We ran r2SCAN on interstitial He in La2MgCrO6 [P-1] and found that its net cell magnetic moment change ΔM for one added He atom is 0.00 μ_B.
We ran r2SCAN on interstitial He (Heᵢ) in N₅Sc₆ [C2/m] and found that its net cell magnetic moment change ΔM for one added He atom is 0.00 μ_B.
We ran r2SCAN on interstitial He (Heᵢ) in AgPd₆Ta [P4/mmm] and found that its net cell magnetic moment change ΔM for one added He atom is 0.00 μ_B.
We ran r2SCAN on interstitial He (Heᵢ) in C₂FeSc₂ [C2/m] and found that its net cell magnetic moment change ΔM for one added He atom is 0.34 μ_B.